Calculated properties

orthorhombic ordered Sn0.75Si0.25O2 [Cmmm], biaxial ε_∥ = +3%, (100) plane
functional: BLYP
effective mass of electrons: 0.17 mₑ

CsCl-type LiMg
functional: DFT-PBE
mass per unit volume: 1.291 g/cm³
average nearest-neighbour interatomic distance: 2.967 Å
lattice parameter a: 3.425 Å
mean bond length between the Mg site and its 8 nearest neighbours: 2.967 Å

trigonal TaMoS4 [P-3m1], biaxial ε_∥ = +1.6%, (10-10) plane
functional: PBE+D3(BJ)
volume: 19 Å^3/atom

InAl3P2As2 [P3m1]
functional: DFT-HSE06
theoretical E_g: 1.6 eV

rhombohedral Rh3Pb2Se2 [R-3m]
functional: DFT-PBE
near-Fermi-level density of states (DOS, window half-width ≈ 0.2 eV): 0.481 states/eV per atom

InGaP2 [P3m1], -0.75% biaxial strain in the (10-10) plane
functional: MACE-MPA-0 (machine-learned potential)
volume: 24 Å^3/atom

Ta4Ru2C3N3 [P-62m]
functional: SevenNet-l3i5 (machine-learned potential)
volume: 11 Å^3/atom

hexagonal CuMg4As3 [P-6m2], at p = 6 GPa
functional: DFT-PBEsol
ΔV/V_0: -12.96 %

tetragonal yttrium orthotantalate [P-4m2]
functional: GW (G0W0@PBE)
theoretical E_g: 3.7 eV
measured: YTaO4 (phase not stated): optical gap = 5.0 eV (luminescence excitation spectrum)

monoclinic ordered HfW0.5Mo0.5N2 [C2/m], +1.2% [010] uniaxial strain
functional: DFT-PBEsol
volume: 11 Å^3/atom

hexagonal AgPtAu2 [P-6m2]
functional: MACE-MPA-0 (machine-learned potential)
remark: without LO-TO splitting
top zone-centre optical mode: 136 1/cm

Al3AsSb2 [P-4m2], +1.5% uniaxial strain along [001]
functional: PET-OMat-S (machine-learned potential)
volume: 28 Å^3/atom

trigonal ordered Cd0.5Hg0.5Te [P3m1], ordered, space group P3m1, 38% unlike pairs
functional: DFT-PBE
E_form: -0.3 eV atom⁻¹

trigonal ordered CuAl0.5Ga0.5O2 [P-3m1]
functional: WC
effective mass of electrons: 0.52 mₑ

orthorhombic NbW2MoSi8 [Cmmm], biaxial ε_∥ = +3%, (100) plane
functional: DFT-r2SCAN
remark: doubtful
strain energy E_s: 39.17 meV per atom

CaCu5 [P6/mmm]
functional: LAK
remark: doubtful: it includes the strain energy of another functional's geometry
E_form: -0.1 eV atom⁻¹